First-principles data

Within r2SCAN, an O atom (bonded to 1 In and 2 Ga; to 1 In, 2 Ga and 1 Zn without the defect; 3.79 Å from the defect) at an O vacancy (charge 0; the missing O was bonded to 1 In and 2 Ga; nearest metals In at 1.6 Å, Ga at 1.7 Å, Ga at 2.9 Å, In at 3.1 Å and Zn at 3.4 Å) in amorphous indium gallium zinc oxide with an atomic ratio of In:Ga:Zn = 1:2:1 (remark: such values missed their lab check; a learned potential made the glass; includes a lasting rearrangement of the glass) is found to have an oxygen-17 quadrupolar coupling C_Q of 4.88 MHz and an asymmetry parameter η of the electric field gradient tensor of 0.51.
Zn/O co-doped GaN (8.33% Zn on metal sites, 8.33% O on anion sites) constrained to the flat-layered hexagonal geometry (fully relaxed, single Ga44Zn4N44O4 SQS) was studied in r2SCAN+rVV10, where its effective coordination of O atoms equals 3.1 and its d_mean(O), bond length equals 1.941 Å.
Within optB88-vdW//rev-vdW-DF2, AlFI* dissociation to AlF* + I* on the IrAl(110) surface exposing both Al and Ir (remark: this method puts whole depositions too far uphill) is found to have a ΔE_rxn (species adsorbed separately) of -0.42 eV.
Within rev-vdW-DF2, an adlayer of tmm on Ru/Si-terminated CsCl-type RuSi(110) (0.97 nm² cell, tmm: trimethylenemethane) is found to have a work function Φ at 1.0 nm⁻² of 4.53 eV, a Bader net charge per adsorbed species (mean) at 1.0/nm² of -0.76 e, a work function Φ at 2.1 nm⁻² of 4.26 eV, a Bader net charge per adsorbed species (mean) at 2.1/nm² of -0.77 e, a work function Φ at 3.1 nm⁻² of 3.96 eV and a Bader net charge per adsorbed species (mean) at 3.1/nm² of -0.79 e.
Ga on B's site beside a vacancy of N in free-standing monolayer h-BN was studied in r2SCAN+rVV10 (remark: not checked against measurements), where its formation energy when neutral (from solid Ga, α-B and N2 gas) equals 8.36 eV.
Cl on C's site in C (Fd-3m) (charge 0, spin 3/2, about C2v symmetry) was studied in PBEsol on HSE06 geometries (remark: such values missed their lab check; the ground state is unsure; not corrected for spin contamination), where its spin-spin contribution to the zero-field splitting D equals 1116 MHz and its absolute value of the rhombic ZFS parameter E (spin-spin part) equals 211 MHz.
the gas-phase reaction WH6 + NH3 → WH5(NH2) + H2 was studied in transition-state theory on r2SCAN-D4//PBE0-D3(BJ) (remark: not checked against measurements; the reactants first form a complex; the barrier from the reactants' complex may be much higher), where its log10 of the effective first-order rate constant in s⁻¹ for 100 Pa of coreactant at 200 °C equals 4.5, its log10 of the effective first-order rate constant in s⁻¹ for 100 Pa of coreactant at 300 °C equals 4.3 and its log10 of the effective first-order rate constant in s⁻¹ for 100 Pa of coreactant at 400 °C equals 4.1.
An Ag interstitial defect (Ag_i) in Ti2CN (No. 141) (ordered alloy) was studied in RPBE on r2SCAN geometries (remark: not checked against measurements; it pushes an atom of C off its site), where its E_sol(Ag) vs. bulk Ag equals 10.16 eV.